{"formula": "CuGaCr4Te8", "sg": "F-43m, #216", "xc": "DFT-r2SCAN", "remark": "the magnetic order is undecided", "maximum on-site magnetic moment [μB]": 3.14, "μ0M [T]": 0.38, "magnitude of the spin polarization at the Fermi level [%]": 34, "energy by which FM order is favored over the best competing order [meV per magnetic atom]": 2}